{"formula": "CdF6Ir", "sg": "No. 148", "xc": "DFT-HSE06", "wavenumber of the lowest-lying optical phonon at the Brillouin zone centre (negative if imaginary) [1/cm]": 96.33}
{"formula": "Au2InZn3", "sg": "No. 115", "xc": "DFT-PBEsol", "bulk modulus [GPa]": 92}
{"formula": "Al5NP4", "sg": "R3m", "xc": "PET-OMAD-S+D3(BJ) (machine-learned potential)", "Voigt–Reuss–Hill shear modulus [GPa]": 41.46, "VRH-averaged elastic modulus E [GPa]": 109.0, "elastic constant C11 [GPa]": 150.8, "elastic constant C12 [GPa]": 71.35, "elastic constant C13 [GPa]": 59.75, "elastic constant C33 [GPa]": 204.6}
{"formula": "antiperovskite Co3NPd", "xc": "DFT (LDA)", "remark": "doubtful: it includes the strain energy of another functional's geometry", "ΔEf [eV per atom]": -0.11}